[r2SCAN-L] Ga1 Hf1 Ni1 [P-62m], Zn substitutional on Ga, 1 in 9 (remark: doubtful: it includes the strain energy of another functional's geometry): substitution energy = 0.55 eV
[HSE06] Ca3 Hf2 N6 Ta1 [C2/m], Sn substitutional on Hf, 1 in 6: substitution energy = 5.63 eV